## fluorinated wz-ZnO(10-10), 11.9 F nm⁻², ligand transfer F* + GaCl3 → Cl* + GaFCl2, which hands Cl to a top Zn atom (originally bonded to 4 F and 1 O), 1.34 nm² cell
r2SCAN+rVV10 results
remark: a surface atom is also pulled from its site; other bonds change too; the product has a lower form; the surface is metastable, as it has a lower form
length of the new Cl-Zn bond in the product: 2.22 Å